Calculated properties

When SiH2CH3 adsorbed on Ru/Si-terminated CsCl-type RuSi(110) precovered with 8.2 CH3 per nm² (0.97 nm² surface supercell) is calculated with rev-vdW-DF2 (remark: the surface itself rearranges; the layer rearranges into a higher form than its reference, and a lower one may exist), the shortest bond from adsorbate Si to surface Si is 2.29 Å, the shortest bond from adsorbate Si to surface Ru is 2.40 Å, the shortest bond from adsorbate H to surface Ru is 1.66 Å, the C-H bond length within the adsorbate is 1.10 Å, the C-Si bond length within the adsorbate is 1.91 Å and the Si-H bond length within the adsorbate is 1.83 Å.